DFT results

interstitial H near a-SiO2 on a-InGaZnO4, model 2, site in a-SiO2 at 1.5 Å from interface no. 1, coordinated by 1 O in the +1 state and by 1 O in the -1 state | r2SCAN meta-GGA (remark: one site in one model; one charge is only metastable; includes a wider rearrangement of the stack; the H stays a proton, with its electrons on the stack's own atoms; the same calculation in HSE06 missed its lab check) | (0/-1) charge transition level above the VBM of amorphous InGaZnO4 1.86 eV
O vacancy with 2 added H atoms near the amorphous Al2O3/amorphous InGaZnO4 interface, z = 5.1 Å into amorphous Al2O3, with z = 0 at interface 1 | TASK (remark: one site in one model; the passivant doesn't stay bonded at the defect; the same calculation in HSE06 missed its lab check) | (+4/+2) charge transition level above the VBM of amorphous InGaZnO4 1.24 eV